Computed values

## cubic copper monoselenide in F-43m
r2SCAN+rVV10 results
net magnetic moment μ: 0.00 Bohr magnetons per atom

## La3GaO6 in Cmc21
r2SCAN meta-GGA results
net magnetic moment μ: 0.00 Bohr magnetons per atom

## rhombohedral AlCr4O12 in R3c
r2SCAN+U results
net magnetic moment μ: 0.00 Bohr magnetons per atom

## V3Sn in Pm-3n
r2SCAN meta-GGA results
net magnetic moment μ: 0.00 Bohr magnetons per atom

## trigonal ScMg3TiSb4 in P3m1
r2SCAN+rVV10 results
net magnetic moment μ: 0.00 Bohr magnetons per atom

## triclinic InSbSiSe5 in P-1
r2SCAN+rVV10 results
net magnetic moment μ: 0.00 Bohr magnetons per atom

## rhombohedral MgVO2 in R-3m
r2SCANh results
net magnetic moment μ: 0.00 Bohr magnetons per atom

## monoclinic MoCoPt2 in C2/m
r2SCAN meta-GGA results
remark: the magnetic order is undecided
net magnetic moment μ: 0.51 Bohr magnetons per atom

## ScC3N5 in P-1
r2SCAN+rVV10 results
net magnetic moment μ: 0.00 Bohr magnetons per atom

## monoclinic LiAgGeO2 in P2_1/c
r2SCAN meta-GGA results
net magnetic moment μ: 0.00 Bohr magnetons per atom

## tetragonal VW2O6 in P4_2/mnm
r2SCAN+U results
remark: the magnetic order is undecided
net magnetic moment μ: 0.56 Bohr magnetons per atom

## orthorhombic La3Nb2Ge2 in Pbcm
r2SCAN meta-GGA results
net magnetic moment μ: 0.00 Bohr magnetons per atom